Computed values

At the PW91 level, Ni₄AuCuSn₂ in R3̄m, no. 166 shows a N(E) within ~0.2 eV of EF of 0.500 states/eV per atom. According to PBE+D3(BJ), BaCuSnO₄ in I4mm, no. 107 (remark: doubtful) has a N(E) within ~0.2 eV of EF of 0.172 states/eV per atom. At the DFT-PBE level, ReSSe in R3m, no. 160 shows a N(E) within ~0.2 eV of EF of 0.676 states/eV per atom and a mean carrier speed at the Fermi energy of 3.598 10⁵ m/s. At the DFT-PBE level, MnFeCoGa in F4̄3m, no. 216 shows a N(E) within ~0.2 eV of EF of 0.971 states/eV per atom, a mean carrier speed at the Fermi energy of 1.154 10⁵ m/s, a spin polarization ratio near the Fermi energy of 89.46 % and a highest spin magnetic moment among all atomic sites of 2.430 Bohr magnetons. At the rev-vdW-DF2 level, ZrMoS₄ in P2/m, no. 10 (at 2 GPa) shows a N(E) within ~0.2 eV of EF of 0.590 states/eV per atom. At the TPSS level, AlB2-type VB2 in P6/mmm shows a N(E) within ~0.2 eV of EF of 0.400 states/eV per atom and a mean carrier speed at the Fermi energy of 5.011 10⁵ m/s. At the DFT-PBEsol level, Hf3Zr2N5 in R-3m (-0.75% biaxial strain in the (0001) plane) shows a N(E) within ~0.2 eV of EF of 0.310 states/eV per atom, a strain energy of 2.120 meV per atom and an avg. in-plane stress (+ = tension) of -3.720 GPa. At the DFT-r2SCAN level, TiMoH in Cm (-3% uniaxial strain along [001]) shows a N(E) within ~0.2 eV of EF of 0.661 states/eV per atom and a mean carrier speed at the Fermi energy of 3.880 10⁵ m/s. According to DFT-r2SCAN, Pt₃PdSi₄ in Pm, no. 6 (+3.6% shear strain between [001] and [100]) has a N(E) within ~0.2 eV of EF of 0.220 states/eV per atom. At the DFT-PBE level, C16 Zr2Ni in I4/mcm (+0.8% biaxial strain in the (001) plane) shows a N(E) within ~0.2 eV of EF of 1.117 states/eV per atom, a strain energy of 1.444 meV per atom and an avg. in-plane stress (+ = tension) of 1.489 GPa. At the DFT (LDA) level, Bi7As3 in Cm (-3% biaxial strain in the (010) plane, other dimensions held) (remark: doubtful) shows a N(E) within ~0.2 eV of EF of 0.152 states/eV per atom. At the DFT-PBE level, PtSi in P6₃mc, no. 186 shows a N(E) within ~0.2 eV of EF of 0.318 states/eV per atom and a mean carrier speed at the Fermi energy of 9.354 10⁵ m/s. According to WC, cubic TiH₂ (+1.2% uniaxial strain along [111]) has a N(E) within ~0.2 eV of EF of 0.554 states/eV per atom and a mean carrier speed at the Fermi energy of 1.865 10⁵ m/s. At the WC level, delta-TaN in Fm-3m (remark: doubtful) shows a N(E) within ~0.2 eV of EF of 0.382 states/eV per atom. At the DFT (LDA) level, LaCu2Si2 in I4/mmm (+1.5% uniaxial strain along [110]) shows a N(E) within ~0.2 eV of EF of 0.293 states/eV per atom, a strain energy of 1.918 meV per atom and a σ_uniaxial (tensile > 0) of 2.238 GPa. At the DFT-PBE level, HfTiMo₂CN₃ in P3m1, no. 156 shows a N(E) within ~0.2 eV of EF of 0.698 states/eV per atom.